We ran HSE06-D3(BJ)//r2SCAN+rVV10 on the reaction H* + H* → H2(g) (recombinative desorption) at facing atoms of two dimer rows (Si-H and Si-H) on otherwise adsorbate-free Si(001)-(2×1) (2.36 nm² cell) (remark: r2SCAN+rVV10 missed its lab check on barriers; a bare dimer is flat rather than buckled in some state; a spin crossing wasn't calculated; a state with two lone dangling bonds may have a lower, spin-polarized form; its electronic state is in doubt) and found that its forward activation energy is 2.54 eV and its reverse activation barrier measured from the adsorbed final state is 0.49 eV. When the reaction C4H12NSi* + NH3 → C4H14N2Si + H* at a full inhibitor layer of bis(dimethylamino)dimethylsilane (bound by SiMe2(NMe2)2 + H* → SiC4H12N* + C2H7N; 2.1 per nm²) on OH-terminated amorphous SiO₂ (4.1 OH nm⁻²) (1.45 nm² cell) is calculated with optB88-vdW//r2SCAN+rVV10 (remark: r2SCAN+rVV10 missed its lab check on layers' densities and losses; one patch of a glass that a learned potential made; the slab has a lower form), the activation energy Ea referenced to the adsorbed state is 1.06 eV, the energy of the transition state with respect to the separated reactants is 0.70 eV, the final-state energy with products adsorbed, relative to reactants at infinite separation is 0.14 eV, the ΔE, separated reactants → separated products is 1.40 eV and the by-product desorption energy is 1.26 eV.